tetragonal AlRe₂ [I4/mmm, No. 139], 0.2 atomic percent excess aluminum by RPBE + dilute-defect thermodynamics (remark: the same calculation in r2SCAN missed its lab check on diffusion in compounds) -> effective activation energy for diffusion along c via the Re antisite-vacancy pair at 300 °C (formation + migration) 10.28 eV